formula	space group	method	magnetic moment [μB/atom]
Y2Si3O9	P63/mcm	r²SCAN	0.00